Relaxed structures from a DFT study of Sn on C's site next to interstitial C in C (Fd-3m)

They can include metastable forms and reference structures, such as a clean host or a free molecule. Learned potentials proposed many of the starting structures, and made any amorphous part.

A periodic cell (C256Sn), relaxed in HSE06:
257
Lattice="-7.0907 7.0907 7.0907 7.0907 -7.0907 7.0907 7.0907 7.0907 -7.0907" pbc="T T T"
C 7.055 5.36 -5.321
C 6.2 4.438 -4.436
C 4.428 6.207 -4.429
C 6.189 7.987 -4.429
C 4.428 9.748 -4.429
C 5.315 5.317 -3.548
C 3.549 7.097 -3.541
C 5.308 8.865 -3.541
C 4.433 4.42 -2.672
C 7.972 4.442 -2.668
C 2.672 6.214 -2.656
C 6.2 6.205 -2.662
C 4.43 7.979 -2.655
C 2.659 9.754 -2.658
C 1.782 3.549 -1.774
C 5.323 3.53 -1.791
C 8.863 3.548 -1.782
C 3.55 5.298 -1.789
C 7.089 5.312 -1.782
C 1.782 7.099 -1.761
C 5.313 7.081 -1.775
C 3.543 8.867 -1.766
C 10.579 1.742 -1.72
C 2.656 0.9 -0.896
C 13.279 0.891 -0.884
C 0.909 2.66 -0.863
C 4.434 2.653 -0.897
C 7.979 2.652 -0.893
C 11.52 2.659 -0.879
C 2.664 4.42 -0.891
C 6.21 4.401 -0.91
C 0.895 6.212 -0.877
C 4.436 6.157 -0.916
C 2.675 7.982 -0.871
C 6.198 7.966 -0.882
C 4.406 9.76 -0.877
C 9.704 0.879 -0.845
C 3.541 0.026 -0.015
C 7.089 0.011 0
C 10.623 -0.011 0.018
C 1.78 1.78 0.009
C 5.321 1.774 -0.008
C 8.844 1.768 0.019
C 12.4 1.774 0.004
C -0.002 3.549 0.011
C 3.548 3.531 -0.005
C 7.098 3.529 -0.011
C 1.77 5.296 -0.002
C 5.332 5.26 -0.034
C 3.554 7.012 -0.032
C 0.011 7.099 0.01
C 7.106 7.064 -0.019
C 5.293 8.843 0.028
C 1.77 8.897 -0.002
C 6.254 6.089 0.834
C 2.53 9.985 0.758
C 6.208 -0.856 0.878
C 9.743 -0.891 0.898
C 13.271 -0.869 0.889
C 2.643 -0.843 0.871
C 0.875 0.9 0.884
C 4.431 0.899 0.88
C 7.97 0.891 0.897
C 11.512 0.887 0.892
C 2.662 2.654 0.89
C 6.209 2.65 0.881
C 9.752 2.653 0.889
C 0.88 4.42 0.892
C 4.437 4.401 0.877
C 8 4.401 0.878
C -0.885 6.214 0.9
C 2.653 6.154 0.881
C 4.509 7.759 0.855
C 0.901 7.982 0.903
C -0.886 9.754 0.887
C 0.828 11.595 0.875
C 5.416 6.911 1.699
C 3.438 9.545 1.667
C 1.689 10.753 1.746
C 10.634 -1.776 1.779
C 3.527 -1.703 1.756
C 7.11 -1.732 1.773
C 1.756 0.026 1.769
C 5.319 0.021 1.77
C 8.867 0.01 1.779
C 12.394 0.01 1.775
C -0.012 1.777 1.774
C 3.546 1.776 1.774
C 7.09 1.772 1.777
C 10.635 1.773 1.776
C 1.766 3.531 1.776
C 5.323 3.527 1.769
C 8.877 3.531 1.771
C -0.017 5.298 1.778
C 3.545 5.272 1.773
C 7.127 5.26 1.758
C 1.74 7.012 1.783
C -1.769 7.097 1.777
C 0.006 8.867 1.771
C -1.774 10.633 1.778
C 3.651 8.266 1.879
C 6.394 7.757 2.455
C 0.895 9.76 2.634
C 9.752 -2.656 2.662
C 6.235 -2.582 2.657
C 2.586 -2.54 2.664
C 7.992 -0.862 2.663
C 0.854 -0.845 2.659
C 4.428 -0.85 2.657
C 2.652 0.899 2.66
C 6.207 0.896 2.663
C 9.753 0.891 2.663
C 0.875 2.653 2.663
C 4.433 2.651 2.661
C 7.984 2.652 2.661
C -0.9 4.42 2.661
C 2.649 4.401 2.665
C 6.218 4.399 2.656
C 4.447 6.115 2.675
C -2.657 6.207 2.656
C 0.856 6.157 2.664
C 8.022 6.153 2.651
C 2.627 7.759 2.737
C -0.883 7.979 2.658
C -2.657 9.748 2.656
Sn 5.21 8.859 3.438
C 1.73 -1.708 3.547
C 8.883 -1.747 3.549
C -0.019 0.019 3.546
C 3.542 0.021 3.548
C 1.763 1.774 3.549
C 5.32 1.774 3.548
C 8.868 1.774 3.549
C -3.541 3.542 3.545
C 7.097 3.533 3.544
C -1.776 5.317 3.543
C 7.142 7.027 3.516
C -0.003 7.081 3.541
C 1.799 8.843 3.521
C -1.769 8.865 3.537
C 0.005 10.638 3.537
C 7.136 -3.483 3.56
C 3.485 -3.362 3.574
C 5.325 -1.724 3.553
C 7.099 0.016 3.552
C -0.019 3.53 3.551
C 3.541 3.527 3.551
C 1.738 5.26 3.56
C 5.326 5.268 3.554
C 3.471 6.911 3.645
C 8.013 -2.617 4.431
C 2.65 -0.856 4.436
C 6.213 -0.859 4.441
C 0.875 0.892 4.436
C 4.435 0.896 4.435
C 7.985 0.895 4.439
C -0.901 2.654 4.438
C 2.653 2.65 4.437
C 6.206 2.655 4.434
C -2.664 4.438 4.428
C 0.862 4.401 4.438
C 4.428 4.399 4.446
C 7.977 4.429 4.422
C -0.891 6.205 4.428
C 6.199 6.18 4.427
C -2.657 7.987 4.418
C 0.89 7.966 4.426
C -0.881 9.745 4.418
C 2.662 9.758 4.418
C 4.429 -2.582 4.463
C 2.606 6.089 4.482
C 6.347 -4.258 4.575
C 4.227 7.757 4.622
C 7.118 -5.293 5.346
C 7.099 -1.75 5.327
C 3.545 -1.732 5.339
C 1.772 0.011 5.317
C 5.323 0.016 5.327
C -0.012 1.77 5.325
C 3.549 1.772 5.319
C 7.091 1.779 5.319
C -1.782 3.547 5.324
C 1.76 3.529 5.327
C 5.316 3.533 5.325
C 8.859 3.561 5.305
C -0.01 5.312 5.317
C 7.086 5.316 5.314
C -3.549 5.36 5.284
C -1.773 7.11 5.3
C 1.753 7.064 5.334
C -3.545 8.867 5.307
C 0.006 8.86 5.307
C 5.332 -3.483 5.364
C 3.53 5.26 5.355
C 5.288 7.027 5.37
C -4.444 4.504 6.147
C 2.665 -2.655 6.2
C 6.203 -2.617 6.241
C 0.894 -0.895 6.19
C 4.435 -0.862 6.22
C 2.668 0.891 6.198
C 6.211 0.895 6.213
C 0.879 2.652 6.207
C 4.432 2.653 6.212
C 7.967 2.67 6.195
C -0.896 4.442 6.2
C 2.65 4.401 6.228
C 6.194 4.429 6.205
C -2.66 6.245 6.173
C 0.871 6.196 6.213
C -0.883 7.983 6.194
C 4.423 6.153 6.25
C -3.573 3.663 7.007
C -1.772 5.383 7.049
C 7.076 -7.077 7.087
C 3.545 -3.545 7.091
C 1.78 -1.781 7.085
C 5.321 -1.747 7.112
C 3.551 0.01 7.095
C 1.79 1.768 7.073
C 5.321 1.774 7.097
C -0.011 3.548 7.091
C 3.543 3.531 7.105
C 7.077 3.561 7.088
C 1.766 5.31 7.099
C 5.307 5.298 7.115
C -5.338 5.363 7.072
C 0.927 0.879 7.932
C -2.655 4.55 7.905
C 6.197 -4.43 7.98
C 4.433 -2.656 7.98
C 2.67 -0.891 7.971
C 4.435 0.891 7.982
C -0.901 2.667 7.981
C 2.661 2.653 7.98
C 0.881 4.435 7.984
C 4.429 4.419 7.992
C 0.052 1.742 8.807
C -1.745 3.729 8.804
C 5.31 -3.549 8.866
C 3.551 -1.776 8.862
C 1.79 -0.011 8.852
C 3.547 1.773 8.863
C 1.772 3.546 8.864
C -2.814 3.157 9.596
C 2.673 -2.672 9.748
C 2.664 0.887 9.74
C 0.893 2.659 9.748
C 1.796 -1.793 10.626
C 3.547 0.01 10.622
C 1.775 1.774 10.628
C 3.547 3.541 10.629
C 2.661 -0.869 11.499
C 0.888 0.891 11.508
C 2.661 2.661 11.516
C 1.768 0.014 12.395
C 0.872 -0.863 13.281

A periodic cell (C256Sn, charge -1, net moment 1 μB), relaxed in HSE06:
257
Lattice="-7.0907 7.0907 7.0907 7.0907 -7.0907 7.0907 7.0907 7.0907 -7.0907" pbc="T T T"
C 5.322 7.077 -5.317
C 4.435 6.203 -4.429
C 7.962 6.211 -4.435
C 7.085 7.094 -3.551
C 3.536 3.545 -3.536
C 7.088 3.538 -3.538
C 5.319 5.314 -3.543
C 3.564 7.11 -3.547
C 9.744 2.656 -2.657
C 4.433 4.436 -2.656
C 7.974 4.433 -2.662
C 2.692 6.248 -2.66
C 6.206 6.205 -2.662
C 4.446 7.986 -2.663
C 2.669 9.743 -2.663
C 2.644 2.667 -2.636
C 3.534 1.774 -1.773
C 5.316 3.54 -1.779
C 8.863 3.544 -1.775
C 1.846 3.66 -1.751
C 7.091 5.313 -1.78
C 3.577 5.358 -1.77
C 1.788 7.118 -1.769
C 5.331 7.099 -1.775
C 3.556 8.866 -1.774
C 1.778 10.621 -1.776
C 10.583 1.739 -1.718
C 4.427 2.661 -0.889
C 7.974 2.651 -0.89
C 6.204 4.416 -0.903
C 2.71 4.5 -0.878
C 4.453 6.22 -0.89
C 7.981 6.198 -0.899
C 0.901 6.251 -0.871
C 2.669 7.99 -0.884
C 2.665 11.507 -0.891
C 0.892 13.242 -0.88
C 9.708 0.878 -0.842
C 0.988 2.887 -0.784
C 7.082 0.01 -0.007
C 1.759 1.803 -0.013
C 5.311 1.773 -0.008
C 8.844 1.767 0.017
C 7.091 3.528 -0.017
C 3.553 3.559 0
C 5.327 5.295 -0.026
C 8.868 5.308 -0.01
C 1.789 5.361 0.017
C 0.003 7.118 0.016
C 3.559 7.103 0.004
C 7.101 7.077 -0.019
C 1.764 8.87 -0.008
C -0.004 10.621 0.006
C 1.774 12.383 0.002
C -0.015 14.096 0.037
C 0.021 3.66 0.074
C 6.21 6.149 0.839
C 6.199 -0.861 0.868
C 9.74 -0.896 0.9
C 0.866 0.887 0.867
C 4.421 0.894 0.875
C 7.965 0.891 0.891
C 11.53 0.873 0.879
C -0.864 2.667 0.872
C 2.658 2.667 0.886
C 6.2 2.651 0.877
C 9.756 2.651 0.882
C 4.437 4.427 0.883
C 7.984 4.398 0.861
C 0.894 4.5 0.938
C -0.888 6.248 0.92
C 2.671 6.225 0.899
C 0.888 7.99 0.897
C 4.446 7.979 0.886
C -0.891 9.743 0.897
C 2.638 9.747 0.866
C 0.881 11.507 0.893
C -0.89 13.241 0.919
C 7.087 -1.728 1.748
C 7.104 5.257 1.734
C 5.348 7.026 1.721
C 3.536 -1.753 1.764
C 10.635 -1.781 1.781
C 1.761 0.007 1.759
C 5.309 0.017 1.761
C 8.862 0.011 1.772
C -0.001 1.774 1.763
C 3.538 1.778 1.766
C 7.084 1.771 1.771
C 10.648 1.768 1.763
C -1.764 3.545 1.764
C 5.316 3.531 1.764
C 8.874 3.527 1.762
C 1.772 3.559 1.781
C 3.548 5.314 1.776
C 0.002 5.358 1.805
C -1.775 7.11 1.793
C 1.776 7.103 1.787
C -0.002 8.866 1.784
C 3.522 8.887 1.75
C -1.781 10.618 1.791
C 1.763 10.636 1.775
C -0.008 12.383 1.792
C 6.409 7.753 2.459
C 6.205 -2.573 2.623
C 4.42 -0.857 2.648
C 2.647 0.894 2.649
C 6.205 4.398 2.644
C 8.028 6.085 2.606
C 2.626 -2.622 2.661
C 9.753 -2.649 2.668
C 7.985 -0.854 2.653
C -0.886 0.886 2.653
C 6.198 0.896 2.654
C 9.76 0.892 2.653
C 7.981 2.649 2.652
C -2.645 2.652 2.651
C 0.883 2.661 2.655
C 4.425 2.653 2.653
C -0.884 4.436 2.661
C 2.655 4.427 2.665
C 9.773 4.399 2.652
C -2.657 6.203 2.663
C 0.882 6.22 2.681
C 4.435 6.179 2.663
C -0.891 7.986 2.674
C 2.658 7.979 2.675
C -2.668 9.743 2.673
C 0.884 9.749 2.666
C -0.889 11.506 2.673
C 7.17 6.911 3.444
C 3.507 -3.491 3.531
C 7.146 -3.334 3.518
C 1.752 -1.75 3.541
C 5.307 -1.72 3.535
C 8.909 -1.703 3.544
C 3.533 0.017 3.537
C 7.092 0.022 3.542
C -1.764 1.772 3.539
C 1.764 1.773 3.539
C 5.312 1.774 3.54
C 8.871 1.773 3.541
C -3.527 3.527 3.538
C -0.007 3.54 3.544
C 3.536 3.531 3.544
C 7.093 3.526 3.539
C -1.771 5.314 3.547
C 5.309 5.268 3.537
C 8.897 5.257 3.529
C -3.545 7.077 3.55
C 1.746 5.295 3.555
C 3.493 7.026 3.576
C -0.003 7.099 3.559
C -1.779 8.863 3.555
C 1.77 8.863 3.553
C 4.395 -2.573 4.433
C 8.053 -2.531 4.422
C 2.64 -0.861 4.427
C 6.206 -0.848 4.434
C 0.879 0.89 4.427
C 4.426 0.896 4.426
C 7.983 0.899 4.43
C -0.885 2.655 4.428
C 2.649 2.651 4.429
C 6.2 2.65 4.428
C -2.645 4.416 4.43
C 0.869 4.416 4.432
C 4.416 4.398 4.433
C 7.985 4.4 4.425
C 2.611 6.149 4.438
C 6.188 6.116 4.416
C -4.4 6.15 4.428
C -0.89 6.204 4.434
C -2.666 7.976 4.432
C 0.88 7.976 4.441
C -0.89 9.745 4.434
C 6.34 -3.862 4.568
C 4.231 7.753 4.637
C 3.52 -1.728 5.315
C 7.109 -1.697 5.337
C 1.765 0.01 5.31
C 5.314 0.022 5.32
C -0.001 1.771 5.315
C 3.543 1.771 5.312
C 7.088 1.776 5.316
C -1.766 3.538 5.316
C 1.755 3.528 5.319
C 5.311 3.526 5.321
C -3.527 5.292 5.311
C -0.008 5.313 5.319
C 3.506 5.257 5.332
C 7.089 5.272 5.317
C -5.282 7.005 5.304
C -1.779 7.094 5.313
C 1.753 7.077 5.329
C -0.004 8.862 5.318
C 7.156 -4.634 5.385
C 5.29 -3.334 5.374
C 5.216 6.911 5.398
C 4.448 -4.425 6.197
C 2.663 -2.656 6.196
C 4.425 -0.854 6.213
C -0.878 0.885 6.199
C 2.663 0.891 6.193
C 6.202 0.899 6.211
C 4.424 2.649 6.209
C -2.652 2.658 6.203
C 0.881 2.651 6.202
C 7.972 2.652 6.2
C -0.89 4.433 6.202
C 2.633 4.398 6.212
C 6.197 4.4 6.213
C -2.663 6.211 6.19
C 0.873 6.198 6.209
C 6.144 7.753 6.239
C -4.452 7.977 6.184
C -0.892 7.98 6.198
C 6.194 -2.531 6.282
C 4.378 6.085 6.256
C 5.347 -5.345 7.058
C 3.557 -3.545 7.088
C 5.315 -1.703 7.137
C 3.544 0.011 7.09
C -1.765 1.772 7.089
C 1.789 1.767 7.072
C 5.313 1.773 7.099
C -3.544 3.546 7.082
C -0.003 3.544 7.092
C 3.534 3.527 7.102
C -1.778 5.341 7.071
C 1.762 5.308 7.096
C 5.301 5.257 7.125
C -3.56 7.097 7.079
C 3.529 7.062 7.109
C 0.93 0.878 7.936
C -2.657 4.468 7.944
C 4.44 -2.649 7.981
C 2.672 -0.896 7.968
C 4.425 0.892 7.988
C -0.885 2.656 7.972
C 2.654 2.651 7.985
C 0.878 4.435 7.981
C 4.424 4.399 8.001
C -4.442 6.209 7.968
C 1.79 -0.029 8.847
C 0.054 1.739 8.811
C -1.788 3.599 8.825
C 3.553 -1.781 8.863
C 3.535 1.767 8.876
C 1.769 3.545 8.875
C -2.792 2.816 9.617
C 2.651 0.873 9.758
C 0.878 2.666 9.767
C 1.74 1.746 10.666
Sn -1.617 1.756 10.793
C 0.921 0.662 11.463
C -0.149 1.17 12.26

A periodic cell (C256Sn, charge +1, net moment 1 μB), relaxed in DD-r2SCAN (17.3% exact exchange):
257
Lattice="-7.0916 7.0916 7.0916 7.0916 -7.0916 7.0916 7.0916 7.0916 -7.0916" pbc="T T T"
C 7.052 5.363 -5.323
C 6.198 4.441 -4.435
C 4.428 6.208 -4.428
C 6.192 7.987 -4.429
C 4.431 9.75 -4.43
C 5.315 5.32 -3.545
C 3.549 7.098 -3.54
C 5.311 8.867 -3.541
C 2.663 2.663 -2.664
C 4.434 4.426 -2.666
C 7.973 4.441 -2.668
C 2.672 6.218 -2.655
C 6.201 6.207 -2.661
C 4.431 7.981 -2.655
C 5.323 3.533 -1.788
C 8.862 3.548 -1.778
C 1.784 3.552 -1.773
C 3.55 5.309 -1.78
C 7.091 5.313 -1.781
C 1.781 7.102 -1.762
C 5.315 7.087 -1.773
C 3.543 8.87 -1.769
C 10.579 1.739 -1.711
C 2.657 0.9 -0.896
C 13.281 0.89 -0.88
C 0.907 2.665 -0.865
C 4.435 2.655 -0.895
C 7.978 2.652 -0.89
C 11.521 2.658 -0.874
C 2.666 4.426 -0.887
C 6.21 4.405 -0.908
C 0.895 6.216 -0.877
C 4.44 6.175 -0.901
C 2.67 7.993 -0.872
C 6.203 7.968 -0.884
C 4.406 9.763 -0.883
C 9.704 0.878 -0.839
C 3.541 0.024 -0.015
C 7.088 0.009 0.002
C 10.624 -0.012 0.023
C 1.779 1.78 0.006
C 5.321 1.774 -0.007
C 8.844 1.768 0.022
C 12.403 1.775 0.007
C 3.549 3.535 -0.004
C 7.098 3.53 -0.009
C 0 3.552 0.012
C 1.773 5.304 0
C 5.334 5.266 -0.03
C 3.55 7.037 -0.008
C 0.011 7.102 0.009
C 7.11 7.066 -0.02
C 5.305 8.85 0.023
C 1.747 8.904 -0.026
C 2.486 9.995 0.714
C 6.258 6.093 0.836
C 6.206 -0.861 0.88
C 9.743 -0.892 0.901
C 13.27 -0.867 0.891
C 2.642 -0.846 0.87
C 0.876 0.9 0.885
C 4.431 0.898 0.88
C 7.969 0.89 0.898
C 11.513 0.888 0.895
C -0.891 2.663 0.891
C 2.661 2.656 0.889
C 6.209 2.651 0.882
C 9.752 2.653 0.891
C 0.885 4.426 0.893
C 4.438 4.404 0.879
C 8.001 4.401 0.878
C -0.882 6.218 0.899
C 2.659 6.167 0.887
C 4.537 7.788 0.886
C 0.901 7.993 0.898
C 0.818 11.602 0.87
C 3.373 9.556 1.601
C 5.428 6.913 1.706
C 1.672 10.759 1.737
C 10.635 -1.776 1.781
C 3.527 -1.709 1.755
C 7.105 -1.742 1.771
C 1.758 0.024 1.769
C 5.319 0.018 1.77
C 8.865 0.007 1.78
C 12.395 0.011 1.777
C -0.01 1.778 1.775
C 3.545 1.776 1.773
C 7.09 1.771 1.777
C 10.636 1.774 1.777
C -1.777 3.545 1.776
C 1.768 3.535 1.776
C 5.323 3.528 1.769
C 8.878 3.531 1.771
C -0.008 5.309 1.778
C 3.549 5.277 1.777
C 7.129 5.261 1.759
C 1.764 7.037 1.778
C -1.768 7.098 1.777
C 0.003 8.87 1.771
C -1.776 10.635 1.779
C 3.697 8.333 1.925
C 6.406 7.758 2.46
C 0.889 9.763 2.633
C 9.754 -2.655 2.664
C 2.588 -2.553 2.655
C 6.226 -2.599 2.658
C 4.428 -0.854 2.655
C 7.988 -0.868 2.664
C 0.857 -0.849 2.658
C 2.652 0.898 2.659
C 6.206 0.895 2.662
C 9.753 0.89 2.664
C 0.877 2.655 2.663
C 4.432 2.651 2.659
C 7.984 2.653 2.66
C -0.894 4.426 2.662
C 2.651 4.404 2.666
C 6.219 4.4 2.655
C 4.452 6.116 2.68
C -2.656 6.208 2.656
C 0.871 6.175 2.668
C 8.027 6.152 2.65
C -0.883 7.981 2.659
C -2.657 9.75 2.659
C 2.659 7.788 2.765
C 1.736 -1.717 3.547
C 5.321 -1.733 3.549
C -0.017 0.017 3.547
C 3.542 0.018 3.546
C 1.765 1.774 3.549
C 5.317 1.773 3.545
C 8.868 1.774 3.548
C -3.54 3.543 3.544
C 7.096 3.533 3.542
C -1.773 5.32 3.543
C 7.151 7.025 3.518
C -0.001 7.087 3.543
C 1.795 8.85 3.532
Sn 5.231 8.844 3.459
C -1.769 8.867 3.539
C -3.544 10.637 3.543
C 0.003 10.641 3.539
C 7.139 -3.483 3.559
C 3.483 -3.403 3.574
C 8.884 -1.748 3.551
C 7.097 0.013 3.55
C -0.016 3.534 3.551
C 3.542 3.528 3.551
C 1.742 5.266 3.562
C 5.328 5.268 3.556
C 3.479 6.913 3.656
C 8.015 -2.616 4.434
C 2.652 -0.861 4.434
C 6.211 -0.864 4.439
C 0.878 0.892 4.435
C 4.434 0.895 4.433
C 7.983 0.895 4.438
C -0.899 2.656 4.437
C 2.654 2.651 4.436
C 6.201 2.655 4.429
C 9.749 2.665 4.43
C -2.663 4.441 4.426
C 0.864 4.405 4.438
C 4.428 4.4 4.446
C 7.976 4.431 4.419
C -0.889 6.207 4.429
C 6.201 6.179 4.429
C -2.657 7.987 4.42
C 0.888 7.968 4.431
C -0.882 9.747 4.421
C 2.655 9.751 4.428
C 4.43 -2.599 4.454
C 2.608 6.093 4.486
C 6.343 -4.247 4.571
C 4.232 7.758 4.634
C 7.115 -5.298 5.343
C 3.544 -1.742 5.333
C 7.1 -1.749 5.328
C 1.774 0.009 5.316
C 5.323 0.013 5.325
C -0.009 1.771 5.324
C 3.55 1.771 5.318
C 7.083 1.78 5.311
C -1.781 3.549 5.322
C 1.763 3.53 5.326
C 5.314 3.533 5.323
C 8.856 3.564 5.297
C -0.009 5.313 5.319
C 7.087 5.316 5.315
C -3.55 5.363 5.28
C -1.772 7.109 5.303
C 1.752 7.066 5.338
C -3.544 8.869 5.31
C 0.004 8.863 5.311
C 5.331 -3.483 5.367
C 3.531 5.261 5.357
C 5.29 7.025 5.379
C -4.449 4.51 6.137
C 2.665 -2.657 6.202
C 6.206 -2.616 6.243
C 0.896 -0.895 6.19
C 4.436 -0.868 6.216
C 2.67 0.89 6.197
C 6.21 0.895 6.211
C 0.882 2.652 6.206
C 4.432 2.653 6.211
C 7.952 2.674 6.18
C -0.895 4.441 6.2
C 2.651 4.401 6.229
C 6.191 4.431 6.204
C -2.661 6.242 6.176
C 0.871 6.196 6.216
C -0.885 7.983 6.197
C 4.422 6.152 6.255
C -3.583 3.667 6.992
C 7.077 -7.077 7.089
C 3.546 -3.545 7.094
C 1.782 -1.781 7.086
C 5.323 -1.748 7.112
C 3.553 0.007 7.093
C 1.794 1.768 7.072
C 5.32 1.774 7.096
C -0.006 3.548 7.089
C 3.544 3.531 7.106
C 7.07 3.564 7.083
C 1.767 5.31 7.101
C 5.305 5.299 7.117
C -5.342 5.366 7.069
C -1.773 5.375 7.055
C 0.933 0.878 7.932
C -2.664 4.539 7.908
C 4.436 -2.655 7.982
C 2.673 -0.892 7.971
C 4.436 0.89 7.981
C -0.891 2.66 7.974
C 2.663 2.653 7.98
C 6.202 2.665 7.977
C 0.882 4.434 7.984
C 4.429 4.419 7.994
C 0.061 1.739 8.807
C -1.746 3.689 8.802
C 3.554 -1.776 8.863
C 1.795 -0.012 8.852
C 3.549 1.774 8.864
C 1.775 3.547 8.865
C -2.868 3.1 9.543
C 2.675 -2.672 9.748
C 2.667 0.888 9.741
C 0.899 2.658 9.749
C 1.798 -1.792 10.625
C 3.549 0.011 10.623
C 1.78 1.775 10.63
C 2.663 -0.867 11.498
C 0.892 0.89 11.509
C 1.769 0.015 12.397
C 0.871 -0.862 13.282
